First-principles data

| formula | case | theory | remark | energy barrier for moving the defect-free domain wall over the same wall area [eV] |
|---|---|---|---|---|
| (Al_Hf, V_O) defect pair at the 180° domain wall parallel to (100) in the polar orthorhombic Pca2₁ phase of HfO2 | with the tetragonal pattern reversed and the polar layers in register, charge +1, defect at (0, 0, 0) and (-0.25, -0.25, -0.25) of the non-polar parent's cell, 3-fold O site, one defect per 51 Å² of wall, wall moving with oxygen crossing the cation plane | PBEsol on r2SCAN+rVV10 geometries | not checked against measurements | 0.103 |
| V_O at the 180° (100) domain wall in orthorhombic Pca2_1 Hf0.5Zr0.5O2 | with the tetragonal pattern kept and the polar layers in register, cations ordered in planes that alternate along c, charge 0, defect at (0.25, 0.75, 0.25) of the non-polar parent's cell, 3-fold O site, one defect per 51 Å² of wall, wall moving with oxygen staying in its cation tetrahedron | LDA on r2SCAN+rVV10 geometries | not checked against measurements; depends on the cell's width | 0.293 |
| Ca replacing Ga at the 180° (21-30) DW in wurtzite-phase GaN | an IDB* with a kink every 2½ cells, whose step moves those kinks, charge -1, one defect per 87 Å² of wall | PBEsol on r2SCAN+rVV10 geometries | not checked against measurements | 1.095 |
| Al in place of Hf paired with a vacancy of O at the 180° domain wall on (100) in polar orthorhombic (Pca21) Hf0.5Zr0.5O2 | with the tetragonal pattern reversed and the polar layers in register, cations ordered in planes that alternate along c, charge +1, defect at (0, 0, 0) and (0.25, -0.25, 0.25) of the non-polar parent's cell, 3-fold O site, one defect per 51 Å² of wall, wall moving with oxygen crossing the cation plane | PBEsol on r2SCAN+rVV10 geometries | not checked against measurements | 0.116 |